gaseous BH2(SiMe3), name: (trimethylsilyl)borane
functional: ωB97X-D3(BJ)
energy of zero-point vibrations: 3.570 eV

gaseous NiOI⁺, singlet, rearranged, cation of: iodooxonickel
functional: ωB97X-D3(BJ)
remark: lacks the spin-orbit correction
energy of zero-point vibrations: 0.079 eV